{"formula": "wurtzite gallium(III) nitride", "case": "P_Ga center, q = +2, defect density 1×10²⁰ cm⁻³, without phonon-carrier scattering", "xc": "HSE06 (partly with r²SCAN force constants) + T-matrix and Boltzmann transport", "remark": "the same calculation in r2SCAN missed its lab check on dopants that give free carriers; the defect's scattering is probably a little low", "mean phonon-defect scattering rate from the force-constant change alone (1 THz) [ns⁻¹]": 0.0092, "mean phonon-defect scattering rate from the force-constant change alone (1.5 THz) [ns⁻¹]": 0.055, "mean phonon-defect scattering rate from the force-constant change alone (2 THz) [ns⁻¹]": 0.22, "mean phonon-defect scattering rate from the force-constant change alone (3 THz) [ns⁻¹]": 1.8, "mean phonon-defect scattering rate from the force-constant change alone (4 THz) [ns⁻¹]": 12, "mean phonon-defect scattering rate from the force-constant change alone (6 THz) [ns⁻¹]": 65}
{"formula": "sapphire (aluminium oxide)", "case": "As_Al center, 1E20 defects/cm3 of charge -2, As relaxes away from the ideal site, phonon scattering by carriers not included", "xc": "PBEsol (partly with r²SCAN force constants) + T-matrix and Boltzmann transport", "remark": "the same calculation in r2SCAN missed its lab check on dopants that give free carriers; the defect's scattering is probably a little low", "mean phonon-defect scattering rate from the force-constant change alone (2 THz) [ns⁻¹]": 2.8, "mean phonon-defect scattering rate from the force-constant change alone (3 THz) [ns⁻¹]": 120, "mean phonon-defect scattering rate from the force-constant change alone (4 THz) [ns⁻¹]": 66, "mean phonon-defect scattering rate from the force-constant change alone (6 THz) [ns⁻¹]": 260, "mean phonon-defect scattering rate from the force-constant change alone (8 THz) [ns⁻¹]": 230, "mean phonon-defect scattering rate from the force-constant change alone (12 THz) [ns⁻¹]": 260}